First-principles data

Compound & Symmetry & System & Theory & Work function [eV] \\
\hline
Hf3 Ir1 Mn2(110) surface & P4/mmm & 8.9 Å film & GAM & 4.11 \\
TaNb6Mo2 & C2/m & (100) surface, 14.6 Å film & HSE06 & 3.75 \\
Cu3 Ni1 Pt2(001) surface & I4$_1$/amd & 16.5 Å film & PBEsol & 5.38 \\
ZrCoGe & Pnma & (001) surface, 3.6 Å film & r2SCAN & 3.55 \\